Computed values

Within r2SCAN meta-GGA, the Ce2LiKO5 (112) surface (I4/mcm, #140) is found to have a surface energy γ of 0.76 J/m^2.
Within r2SCAN+rVV10, the AlCu4MnBa4 (001) surface (P21/m, #11) is found to have a surface energy γ of 0.35 J/m^2.
the AlY4N3 (0001) surface (P63/mmc, #194) was studied in r2SCAN+rVV10, where its surface energy γ equals 1.76 J/m^2.
the ZnIr5Mg2B2 (110) surface (P4/mbm, #127) was studied in r2SCAN meta-GGA, where its surface energy γ equals 1.90 J/m^2.
the In4IrBa (011) surface (Pmma, #51) was studied in r2SCAN meta-GGA, where its surface energy γ equals 0.80 J/m^2.
the InPt4Mg (001) surface (I4/mmm, #139) was studied in GGA-PBEsol, where its surface energy γ equals 1.05 J/m^2.
Within r2SCAN meta-GGA, the TaHfSi (001) surface (Pnma, #62) is found to have a surface energy γ of 2.55 J/m^2.
Within r2SCAN meta-GGA, the In7PdY8O24 (111) surface (P-1, #2) is found to have a surface energy γ of 1.22 J/m^2.
the Al2Ga2Ni3 (107) surface (I4/mmm, #139) (ISPIN = 1) was studied in r2SCAN meta-GGA, where its surface energy γ equals 1.26 J/m^2.
The (210) surface of Li2MgNi3O8 (P4332) (no spin) was studied in r2SCAN meta-GGA, where its surface energy γ equals 1.83 J/m^2.
the TaAlZnO5 (11-1) surface (Cc, #9) was studied in r2SCAN meta-GGA, where its surface energy γ equals 1.24 J/m^2.
Within r2SCAN+rVV10, the Al5Sb3Te3 (110) surface (I212121, #24) (remark: may be polar) is found to have a surface energy γ of 0.55 J/m^2.